{"compound": "Cr2AsPS8", "system": "2D sheet", "method": "LAK", "remark": "doubtful: it includes the strain energy of another functional's geometry", "formation energy per atom [eV per atom]": -0.55}
{"compound": "Ni2Al5", "space_group": "P63/mmc", "method": "SCAN", "remark": "doubtful: it includes the strain energy of another functional's geometry", "formation energy per atom [eV per atom]": -0.50}
{"compound": "LaYO3", "space_group": "P-3m1", "method": "PBEsol", "formation energy per atom [eV per atom]": -3.53}
{"compound": "Ti4CoAlN2", "space_group": "P-6m2", "method": "PBEsol", "formation energy per atom [eV per atom]": -1.17}